DFT results

At the r2SCAN level, the (10-10) facet of HfCuZn [No. 189] (thickness t = 5.8 Å) shows a work function of 3.85 eV.

At the HISS level, the (10-10) surface of SrAgIn [P-62m] (13.5 Å film) shows a work function of 2.59 eV.

According to BEEF-vdW, a (110) film of Y$_2$NiZn (about 10 Å thick, with scandium in place of the outermost yttrium) has a work function of 3.66 eV.

According to HSE06, the (100) surface of Ni2HfGe2 [I4/mmm] (3.8 Å film) has a work function of 4.53 eV.

At the WC level, the (100) facet of V$_8$W [No. 139] (thickness t = 8.9 Å) shows a work function of 3.18 eV.

According to HSE06, the (100) surface of KAu3Sn3 [Pmmn] (11.6 Å film) has a work function of 3.88 eV.

At the r2SCAN level, the (100) facet of FePtPdNi [No. 119] (thickness t = 3.8 Å) shows a work function of 4.86 eV.

According to AM05, the (10-10) facet of Y$_2$ZrZn$_3$ [No. 164] (thickness t = 8.4 Å) has a work function of 2.24 eV.

At the r2SCAN level, the (110) facet of full-Heusler MnPd$_2$Sn (thickness t = 8.9 Å) shows a work function of 4.40 eV.

According to r2SCAN+SOC, the (110) facet of ScHfCu [No. 107] (thickness t = 8.9 Å) has a work function of 3.40 eV.

At the PBEsol level, the (110) surface of ScZrRuCo [F-43m] (8.9 Å film) shows a work function of 4.16 eV.

At the PBEsol level, the (100) facet of GdOs$_2$Si$_2$ [No. 139] (thickness t = 6.2 Å) shows a work function of 4.39 eV.

According to PBEsol, the (11-20) surface of TiVMo2N4 [P3m1] (4.2 Å film) has a work function of 3.84 eV.

At the PBEsol level, a (110) film of BaCa$_2$Mg (thickness ≈ 12 Å, indices referred to the ordered cell, Li substituted for the outermost Ca) shows a work function of 2.67 eV.

According to HSE12, the (11-20) facet of β-polonium (thickness t = 11.9 Å) (remark: doubtful) has a work function of 4.58 eV.

At the r2SCAN level, the (311) facet of tantalum [No. 229] (thickness t = 5.4 Å) shows a work function of 3.78 eV. In the lab, Ta (bcc (A2), Im-3m) shows a work function of 4.25 eV (thermionic emission).